SevenNet-0 (machine-learned potential) run on EuAuAs (P63/mmc) finished: ΔHf = -0.9 eV atom⁻¹
r2SCAN run on WCo4Cu (F-43m) (remark: doubtful: a missing or small moment may come from starting with too little spin, or none) finished: ΔHf = 0.3 eV atom⁻¹